Computed values

| compound | space group | system | functional | remark | result | experimental value |
|---|---|---|---|---|---|---|
| Sc2CrSbO8 | Cmmm | neutral Sb-on-Sc antisite defect (SbSc), 24-atom cell, chemical potentials of the pure elements | r²SCAN | doubtful | formation energy E_f 3.6 eV | - |
| Rb4OBr2 | I4/mmm | (100) slab, 5.4 Å thin film | HSE03 | - | conduction band minimum below the vacuum level 1.3 eV | - |
| AsS | P2_12_12_1 | - | HSE06+D3(BJ) | - | calculated widest gap in the density of states around E_F 2.256 eV; calculated highest occupied to lowest unoccupied eigenvalue gap 2.256 eV | AsS (realgar, P21/c): band gap 2.5 eV |
| rock-salt InAs | Fm-3m | neutral Fe interstitial, 32-atom cell, In-rich | GGA-PBEsol | doubtful | formation energy E_f -0.7 eV | - |